With DFT-PBEsol, we obtain for CaRu2Ni3 in P6/mmm a volume of 14.3 Å³/atom.
Calculations on SrGeN in P4/nmm with rSCAN yield a density of states within about 0.4 eV of the Fermi level of 0.186 states/eV per atom.
Calculations on NbIr3 in P63/mmc with DFT (LDA) yield a density of states within about 0.4 eV of the Fermi level of 0.437 states/eV per atom.
Calculations on ordered ZnTe0.25S0.25Se0.5 in P2221 (superlattice, 2/2 stacking) with PET-OMat-S (machine-learned potential) yield a volume of 24.1 Å³/atom.
Calculations on ZnSnAsP in P-4 (superlattice, 2/2 stacking) with hybrid DFT (HSE06) yield a density of 5.003 g/cm³, a mean distance to the nearest neighbour of 2.459 Å, a lattice constant a of 5.770 Å, a lattice constant c of 11.56 Å, a mean distance from P to its 4 nearest neighbours of 2.470 Å and a mean distance from As to its 4 nearest neighbours of 2.536 Å.
With DFT (r2SCAN), we obtain for Hf2Zr2C in P4/mmm (superlattice, 3/3 stacking) a density of states within about 0.4 eV of the Fermi level of 1.079 states/eV per atom.
Measurements on BP (F-43m) find a refractive index of 3.34 (at 458 nm, 298 K, Brewster angle). With DFT (LDA), we obtain for zinc-blende BP in F-43m an onset of strong absorption (10 per μm) of 3.522 eV, a reflectance at 589 nm of 28.65 %, a refractive index at 589 nm of 3.303, an extinction coefficient at 589 nm of 0.000, a refractive index at 193 nm of 2.638 and an extinction coefficient at 193 nm of 3.882.
With DFT-PBEsol, we obtain for KRuO3 in Pm-3m a volume of 11.5 Å³/atom.
Calculations on LaCeAu2Sb2Bi2 in Pmm2 (superlattice, 1/1 stacking) with DFT-PBEsol (remark: doubtful) yield a density of states within about 0.4 eV of the Fermi level of 1.216 states/eV per atom.
With MACE-MPA-0+D3(BJ) (machine-learned potential), we obtain for RbHSO3 in P-1 a bulk modulus of 22 GPa.
Calculations on Nb2Pd in I4/mcm with WC yield a calculated band gap of 0.00 eV.
With r²SCAN+rVV10, we obtain for Cr4In in I4/m (remark: not the ground state; doubtful) a reflectance at 589 nm of 62.91 %, a refractive index at 589 nm of 5.103, an extinction coefficient at 589 nm of 4.218, a refractive index at 193 nm of 1.705 and an extinction coefficient at 193 nm of 2.159.
Calculations on ordered Nb2Se1.5S1.5 in P-1 (superlattice, 2/2 stacking) with r²SCAN+D3(BJ) (remark: doubtful: the cells may differ in a second way, such as a distortion that only some of them made, so their differences needn't come from the stated change) yield a density of states within about 0.4 eV of the Fermi level of 0.429 states/eV per atom.
With PET-OMat-S (machine-learned potential), we obtain for NiAu2Zn in P4/mmm a bulk modulus of 141 GPa.
Calculations on a 2D sheet of Sb2S2Te with DFT (LDA) (remark: doubtful: it includes the strain energy of another functional's geometry) yield an energy of formation of -0.16 eV/atom.
With AM05, we obtain for TaNi in Pmma a volume of 13.8 Å³/atom.